We ran DFT-HSE06 on GaAl7N8 (space group #8) and found that its volume is 10.5 Å³/atom.